We ran DFT-PBEsol on Ga₄Mn [Im3̄m] (+2.4% biaxial strain in the (001) plane, other dimensions held) and found that its average nearest-neighbor distance is 2.435 angstrom, its distance from manganese to the closest atom in its first coordination shell is 2.435 angstrom and its first-shell Mn bond distance (max.) is 2.435 angstrom.
We ran DFT-PBEsol on ordered Na₀.₅Li₀.₅S [P3m1] (+1.5% biaxial strain in the (0001) plane, other dimensions held) and found that its average nearest-neighbor distance is 2.459 angstrom, its distance from sodium to the closest atom in its first coordination shell is 2.700 angstrom and its first-shell Na bond distance (max.) is 2.892 angstrom.
When HfWN2 [P-6m2] (+3% uniaxial strain along [1-100], other dimensions held) is calculated with DFT (r2SCAN), the average nearest-neighbor distance is 2.210 angstrom, the distance from tungsten to the closest atom in its first coordination shell is 2.185 angstrom and the first-shell W bond distance (max.) is 2.291 angstrom.
When Al₃Ru [P4₂/mnm] (on the lattice of RuIn3) is calculated with DFT (r2SCAN), the average nearest-neighbor distance is 2.684 angstrom and the average distance from the Al site to the atoms in its nearest-neighbour shell is 2.718 angstrom.
When C₂Co₃Li₂Ni₃ [P4̄m2] (on the lattice of Mg2Co3Ni3C2) is calculated with DFT-PBEsol, the average nearest-neighbor distance is 2.024 angstrom and the average nearest-neighbor distance at the 12-coordinate Li site is 2.650 angstrom.
When HfO₈Si₂Ti [I4̄m2] (on the lattice of HfSnSi2O8) is calculated with DFT-PBE, the average nearest-neighbor distance is 1.739 angstrom and the average nearest-neighbor distance at the 8-coordinate Ti site is 2.178 angstrom.
When WC-type molybdenum monophosphide (+1.6% uniaxial strain along [0001], other dimensions held) is calculated with DFT-PBEsol, the average nearest-neighbor distance is 2.456 angstrom, the distance from phosphorus to the closest atom in its first coordination shell is 2.456 angstrom and the first-shell P bond distance (max.) is 2.456 angstrom.
When CoGeW [P6̄2m] (-3% biaxial strain in the (10-10) plane, other dimensions held) is calculated with DFT-PBEsol, the average nearest-neighbor distance is 2.344 angstrom, the distance from tungsten to the closest atom in its first coordination shell is 2.483 angstrom and the first-shell W bond distance (max.) is 3.099 angstrom.